Simulation summary

compound, symmetry, case, theory, result
MgSi, Cmcm, -, r2SCAN meta-GGA, ρλ product along the least favorable axis 17.6 ×10⁻¹⁶ Ω m²
parkerite-type Pd3Bi2Se2, -, -, r2SCAN meta-GGA, palladium 4d density of states at the Fermi energy per eV per palladium atom 0.16; bismuth 6s density of states at the Fermi energy per eV per bismuth atom 0.014; bismuth 6p density of states at the Fermi energy per eV per bismuth atom 0.44; selenium 4p density of states at the Fermi energy per eV per selenium atom 0.23
Eu2NiRhIn4, Amm2, -, r2SCAN meta-GGA, ρλ product along the least favorable axis 21.2 ×10⁻¹⁶ Ω m²; current spin polarisation P -31 %
Sr2HgO2I2, C2/m, -, r²SCAN+rVV10, electron effective mass 0.45 mₑ
CaGd2Cu2Al7, R-3m, -, r2SCAN meta-GGA, Ca-site Vzz 0.92 ×10²¹ V/m²; η of the EFG at Ca 0.00; Ca quadrupolar coupling magnitude 0.912 MHz; highest Ca NQR frequency 0.195 MHz; Gd-site Vzz 2.87 ×10²¹ V/m²; η of the EFG at Gd 0.00
YRuRh2C, P4/mmm, -, r2SCAN meta-GGA, Rh-site Vzz 1.76 ×10²¹ V/m²; η of the EFG at Rh 0.25; C-site Vzz -0.90 ×10²¹ V/m²; η of the EFG at C 0.00
La2PdAs, Cmcm, -, r²SCAN+rVV10, ρλ product along the least favorable axis 92.4 ×10⁻¹⁶ Ω m²
NH4F·NH3, Pca21, -, r²SCAN+rVV10, E_above_hull 0.0 meV per atom; cohesion energy 3.41 eV atom⁻¹; crystallographic density Dx 1.09 g/cm³
Rb2MnI5, I4mm, -, r²SCAN+U+rVV10, shortest Mn–I bond length 2.71 Å; shortest Rb–I bond length 3.85 Å
TaRuGe, Ima2, 99Ru Mössbauer spectroscopy, r2SCAN meta-GGA, site-averaged isomer shift δIS (rel. to Ru metal) -0.34 mm/s
Ni8Ge2As, C2/m, -, r2SCAN meta-GGA, imaginary part of the interband dielectric function at 3 eV 9.2; imaginary part of the interband dielectric function at 5 eV 8.6
C8H2Cu2N12O, C2/c, -, r²SCAN+rVV10, K/G 2.26; longitudinal sound velocity 4.35 km s⁻¹; S-wave velocity VS 2.29 km s⁻¹; mean acoustic wave velocity 2.56 km s⁻¹; Debye temp. 328 K; κ_min 0.92 W/m·K
Sc4Mo2Ga3C3, C2/c, -, r2SCAN meta-GGA, average net Bader charge per Sc atom 1.61 e; average net Bader charge per Mo atom 0.86 e; average net Bader charge per Ga atom -0.88 e; average net Bader charge per C atom -1.84 e
KGeTaS5, P-1, -, r2SCAN meta-GGA, volume per atom 25.3 A^3/atom
Rb3LaAc2O6, C2/m, -, r²SCAN shifted to the HSE06 gap, refractive index n (λ → ∞) 1.84; electronic contribution to the dielectric constant 3.39; refractive index at a wavelength of 589 nm 1.87; optical birefringence (λ → ∞) 0.069; birefringence at 589 nm 0.076; Abbe number 36
Rb2SiTe3O12, R-3m, -, r2SCAN meta-GGA, Te-site Vzz -16.3 ×10²¹ V/m²; η of the EFG at Te 0.14